Calculations on SrLaYO4 in Pnma with r2SCAN meta-GGA yield a total magnetic moment per atom of 0.00 Bohr magnetons per atom.

Calculations on NaCuIn2S4 in I-42m with DFT (PBEsol) yield a total magnetic moment per atom of 0.00 Bohr magnetons per atom.

With r2SCAN meta-GGA, we obtain for K5Hf12N18 in P2/m a total magnetic moment per atom of 0.00 Bohr magnetons per atom.

With r2SCAN meta-GGA, we obtain for Ta2C3 in I-43d a total magnetic moment per atom of 0.00 Bohr magnetons per atom.

With r2SCAN meta-GGA, we obtain for Sb4Si3O12 in I-43d a total magnetic moment per atom of 0.00 Bohr magnetons per atom.

Calculations on CdS in P4/nmm with r2SCAN+rVV10 yield a total magnetic moment per atom of 0.00 Bohr magnetons per atom.

Calculations on LaPd3Be2 in P6/mmm with r2SCAN meta-GGA yield a total magnetic moment per atom of 0.00 Bohr magnetons per atom.

With r2SCAN meta-GGA, we obtain for Sn32GeS7F48 in R3 a total magnetic moment per atom of 0.00 Bohr magnetons per atom.